rev-vdW-DF2 run on reaction W((CH3)3CN)(N(CH3)2)* → W(N(CH3)2)* + (CH3)3CN* on Si-terminated tetragonal WSi2(112) finished: dTS(W-N), breaking bond = 2.20 Å, magnitude of the imaginary frequency at the transition state in the rigid-slab approximation = 116 1/cm, net Bader charge of the adsorbate at the transition state = -1.28 e, zero-point energy contribution to the forward activation barrier = -0.04 eV
r2SCAN+rVV10 run on SiO2 with an amorphous structure, one H2 molecule, single-cell bottleneck in a ring containing 7 silicon and 7 oxygen atoms, center-to-nearest-atom distance 2.05 Å in the pristine glass, closest approach 2.40 Å between H and O (remark: not checked against measurements; a learned potential made the glass) finished: Ea for permeation (highest transition state on the easiest route through the glass vs. the free gas) = 0.27 eV, ETS − E_min for diffusion (TS: highest point of the easiest path through the glass, min: lowest-energy site) = 0.39 eV, ΔE_ZPE for the barrier to permeation = 0.11 eV
PBEsol on r2SCAN geometries run on aluminium nitride [#186], substitutional Te on the N site at the (10-10) IDB*, in the q = +1 charge state (remark: not checked against measurements) finished: E_seg at the site nearest the fault plane, negative for binding = 0.133 eV, segregation energy at the lowest-energy site near the fault (negative = bound) = -0.105 eV
optB88-vdW//rev-vdW-DF2 run on Al(N(CH3)2)2* + NiCl2* → Al(N(CH3)2)2Cl* + NiCl* on the Al/Ni-terminated NiAl(110) surface (remark: this method puts whole depositions too far uphill) finished: energy change of the surface reaction, each species adsorbed on its own = -0.71 eV
HSE06 on r2SCAN geometries run on a-InZnO (In:Zn = 1:3), O atom (bonded to 4 Zn at 1.91 to 2.00 Å), defect-free, melt-quenched sample 2 (remark: such values missed their lab check; a learned potential made the glass) finished: oxygen-17 quadrupolar coupling C_Q = -1.29 MHz
HSE06 on r2SCAN geometries run on amorphous In-Ga-Zn oxide (In:Ga:Zn = 2:3:1), Ga atom (bonded to 5 O; 3.56 Å from the defect) at an O vacancy (charge +2; the missing O was bonded to 1 In and 2 Ga; nearest metals In at 2.1 Å, Ga at 2.3 Å, Ga at 2.5 Å, Ga at 2.6 Å and Ga at 3.5 Å) (remark: such values missed their lab check; a learned potential made the glass) finished: ⁷¹Ga NMR quadrupolar coupling parameter C_Q = 14.9 MHz
scalar-relativistic r2SCAN run on isolated neutral Mg–Ta atom pair, lowest-energy state found, μ > 0 for Ta(δ+) polarity finished: dipole moment μ at an interatomic distance of 2 Å = 0.43 D, dipole moment μ at an interatomic distance of 2.2 Å = 0.59 D, dipole moment μ at an interatomic distance of 2.4 Å = 0.62 D, dipole moment μ at an interatomic distance of 2.6 Å = 0.59 D
r2SCAN with HSE06 band edges run on hafnium zirconate [#2], substitutional As impurity at the O site, at the 2i position of the ordered alloy, a site surrounded by 1 Hf, 2 Zr and 1 O atoms at 2.20 Å on average (remark: this method missed its lab check on levels) finished: E_ZPL (hole capture, initial charge -1) = 3.35 eV, Franck–Condon relaxation energy on hole trapping by the -1 charge state = 0.96 eV, mean phonon energy of the q → q + 1 hole-capture transition with q = -1 = 55 meV, Huang–Rhys factor (lower bound) for hole capture in the -1 charge state = 17.5, classical barrier for nonradiative hole capture in charge state -1 = 1.50 eV, 300 K emission peak width (FWHM) for capture of a VBM hole by the -1 charge state = 0.61 eV
a mean-field microkinetic model on optB88-vdW//rev-vdW-DF2 (worse than guessing on published processes) run on thermal TiSi2 ALD on Si-terminated C49-TiSi2(021) (a < c < b) using TiI4/SiH3Cl cycles, doses: 10 Pa for 2 s then 100 Pa for 10 s, with 5 s purges (remark: this model missed its lab check; some by-products' volatility is assumed; no growth of TiSi2; that may be false, as this functional puts deposition too far uphill) finished: net per-cycle Si growth at 200 °C = 0.16 atoms/nm², net per-cycle Ti growth at 200 °C = 0.079 atoms/nm²
transition-state theory on optB88-vdW//r2SCAN+rVV10 run on clean (100) surface of TiN, MoO2Cl2 adsorbed on a full inhibitor layer of pivalic acid (bound by tBuCOOH → C5H9O2* + ½ H2; 3.9 per nm²), in-plane cell area 1.78 nm², pressure of the gas 10 Pa (remark: not checked against measurements; the adsorbed precursor is ionized, so this holds only at about one per cell; the reference layer relaxed to a lower form; with estimated vibrations) finished: log10 of the equilibrium fractional coverage of the molecular (non-dissociated) precursor state at 400 °C, ignoring its reactions = -8.1
LC-ωPBE-D3(BJ)/SMD//B3LYP-D4 run on aqueous cleavage of the Al-O bond of [Al(OH)3-OSi(OH)3]⁻ (a cluster model of a silicate of Al) by HF with H3O⁺, 3 additional explicit water molecules, 1 M preassociated etchant, incoming ligand binds to the metal first (remark: this method missed its lab check; includes the metal's uptake of water; the metal may hold too few waters; forms with a further bridge, which can be much lower, were left out) finished: G_rel of the reactant complex (RC) at 25 °C, with the infinitely separated reactants set to zero = -41.5 kJ/mol, first transition-state free energy referenced to the reactants at infinite separation (aluminum–fluorine bond formation, 25 °C) = -10.9 kJ/mol, relative free energy ΔG of IM1 at 25 °C (bond still intact, new ligand other than water at the metal centre, separated reactants taken as zero) = -74.4 kJ/mol, relative Gibbs energy ΔG of INT2 (bond uncleaved, incoming non-water group bound to the metal, 25 °C, separated reactants as zero) = -44.2 kJ/mol, Gibbs free energy of TS3 (Al-O bond cleavage) relative to the separated reactants at 25 °C = -28.4 kJ/mol, relative free energy of the product complex (PC) at 25 °C, with the sum of the isolated reactants set to zero = -57.6 kJ/mol
PBE0-D3(BJ)//ωB97X-D3(BJ) run on gas-phase protolysis ScCp3 + HCOOH → Sc(HCOO)Cp2 + CpH (remark: the same calculation in ωB97M-V missed its lab check on activation energies) finished: enthalpy barrier at 298 K with respect to the free reactants on the singlet potential energy surface = -60.2 kJ/mol
rev-vdW-DF2 run on O/Mo3Si(110) (Si-terminated surface), O at 1.5 at./nm², strongest binding site (remark: this method missed its lab check on pure metals) finished: O adsorption energy E_ads referenced to gas-phase H2O minus H2 (negative values are exothermic) = -0.69 eV
HSE06 ΔSCF on r2SCAN+rVV10 geometries run on amorphous InGaZnO4 surface with OH at an areal density of 6.9 nm⁻², Cl atom (in Cl2Hf; bonded to Hf; one of 2 alike) of the adsorbed product of the step O-H* + O-HfCl3* → (O)2HfCl2* + HCl (earlier: HfCl4 binds at O-H and loses Cl as HCl), adsorbed at a surface density of 0.86 × 10¹⁴ per cm² (remark: its lab check passed, but had no case like this; one small patch, and a learned potential made the glass; the surface is metastable, as it has a lower form; the product may have lower forms) finished: Cl 2p3/2 XPS peak position on a binding-energy scale zeroed at the adsorbate-free surface's vacuum level and calibrated with one measured line = 203.61 eV
detailed balance with unit sticking on r2SCAN+rVV10//rev-vdW-DF2 run on RuO4 adsorbed on Ru(0001) (remark: the same calculation in rev-vdW-DF2 missed its lab check on binding energies; some starts fell apart, so it may be short-lived) finished: log10 k_des(200 °C) in s⁻¹ = -41.3, log10 k_des(300 °C) in s⁻¹ = -31.3, log10 k_des(400 °C) in s⁻¹ = -24.3
HSE06 on r2SCAN geometries run on amorphous In-Ga-Zn oxide (In:Ga:Zn = 1:3:6), O atom (bonded to 1 Ga and 3 Zn; 3.95 Å from the defect) at an O vacancy holding one H (charge -1; as H on metal; the missing O was bonded to 2 Ga and 2 Zn; nearest metals Ga at 1.3 Å, Zn at 1.8 Å, Zn at 2.0 Å, Zn at 3.1 Å and Ga at 3.6 Å) (remark: such values missed their lab check; a learned potential made the glass; metals trap two of the electrons, and in HSE06 such forms are almost never as stable as charge +1; includes a lasting rearrangement of the glass) finished: oxygen-17 quadrupolar coupling C_Q = -2.83 MHz